Calculated properties

formula	symmetry	case	theory	remark	result
amorphous oxide of In and Zn in the atomic ratio 1:2	-	O atom (neighbours Zn at 1.97 Å (which has 4 O), Zn at 2.03 Å (4 O), In at 2.05 Å (4 O), Zn at 2.05 Å (4 O)), defect-free, quenched sample 5, 1 eV broadening, energy scale calibrated to ZnO's measured peak	LAK with a full core hole on r2SCAN geometries	not checked against measurements; a learned potential made the glass	peak cross-section of the O K-edge absorption (1st of 3 peaks) 0.96 Mb; peak cross-section of the O K-edge absorption (2nd of 3 peaks) 0.78 Mb; peak cross-section of the O K-edge absorption (3rd of 3 peaks) 0.65 Mb
amorphous oxide of In and Zn in the atomic ratio 5:1	-	O atom (bonded to 4 In; 3.12 Å from the defect) at interstitial H (charge -1; as a hydroxyl; nearest metals Zn at 2.4 Å, In at 2.6 Å, In at 2.9 Å, In at 3.0 Å and In at 3.0 Å)	LAK on r2SCAN geometries	such values missed their lab check; a learned potential made the glass; the structure isn't a minimum in HSE06; it may ionize in a larger cell; metals trap two of the electrons, and in HSE06 such forms are almost never as stable as charge +1; includes a lasting rearrangement of the glass	quadrupole coupling C_Q of ¹⁷O -1.85 MHz
β-Ga2O3	C2/m	Al on Ga's site next to Ti on Ga's site, charge 0, spin 1/2, on the Ga site with 6 O at a mean 2.00 Å and the Ga site with 6 O at a mean 2.00 Å, about C1 symmetry, nucleus: O with 2 Ga at 1.82 to 1.93 Å and 1 Ti at 2.01 Å, 2.01 Å from the atom with the most spin	r2SCAN on HSE06 geometries	in a test radical the isotropic part was over 25% off the all-electron value	isotropic ¹⁷O hyperfine coupling a 2.12 MHz; axial ¹⁷O hyperfine coupling b (A∥ = a + 2b) -1.93 MHz
amorphous In-Ga-Zn oxide (In:Ga:Zn = 3:2:1)	-	O atom (neighbours Ga at 1.97 Å (which has 4 O), Zn at 1.99 Å (4 O), In at 2.18 Å (5 O), In at 2.22 Å (6 O); 2.63 Å from the defect) at an O vacancy holding one H (charge +1; as H on metal; the missing O was bonded to 1 In, 1 Ga and 1 Zn; nearest metals Ga at 1.7 Å, In at 2.0 Å, Zn at 3.2 Å, Ga at 3.2 Å and In at 3.7 Å)	r2SCAN ΔSCF	not checked against measurements; a learned potential made the glass; includes a lasting rearrangement of the glass; without the cell's charged background, about 0.2 eV higher per unit of positive charge	core-level O 1s binding-energy shift (relative to its element's mean in the defect-free film) 0.40 eV
amorphous In-Ga-Zn-O (In:Ga:Zn = 2:1:3)	-	Zn atom (bonded to 5 O; 3.57 Å from the defect) at an O vacancy holding two H (charge +2; as one H on metal and a hydroxyl; the missing O was bonded to 3 In and 1 Zn; nearest metals In at 2.0 Å, Zn at 2.3 Å, In at 2.4 Å, In at 2.8 Å and Zn at 2.8 Å)	r²SCAN	not checked against measurements; a learned potential made the glass; without the cell's charged background, about 0.2 eV higher per unit of positive charge; with the core hole its sign may differ	initial-state Zn 1s binding-energy shift (relative to its element's mean in the defect-free film) -0.39 eV; initial-state Zn 1s binding-energy shift (relative to the same atom without the defect) 0.14 eV
alpha-Al2O3	R-3c	Co on Al's site, charge +1, spin 1/2, about C3 symmetry, nucleus: O with 4 Al at 1.83 to 1.98 Å, 3.79 Å from the atom with the most spin, mean of 3 alike	r2SCAN on HSE06 geometries	in a test radical the isotropic part was over 25% off the all-electron value	isotropic ¹⁷O hyperfine coupling a -0.81 MHz; axial ¹⁷O hyperfine coupling b (A∥ = a + 2b) -0.51 MHz
4H-SiC	P63mc, hexagonal	complex formed by a Ge-for-Si substitution and a vacant C site, on the hexagonal site of Si and the quasi-cubic site of C, net spin 0 μB at charge 0 and 1 μB at charge -1, in a metastable form at charge -1	DD-r2SCAN	-	transition level above valence band (0/-1) 2.76 eV; transition level below conduction band (0/-1) 0.75 eV
orthorhombic IrSi	Pnma, orthorhombic	interstitial Ar, under 1 bar of Ar, if no compound forms	PBEsol on rescaled r2SCAN geometries	not checked against measurements; the small cell strains the interstitial, raising its energy	log10 of the solubility in Ar atoms per host atom (100 °C) -115.8; log10 of the solubility in Ar atoms per host atom (400 °C) -67.3; log10 of the solubility in Ar atoms per host atom (800 °C) -44.8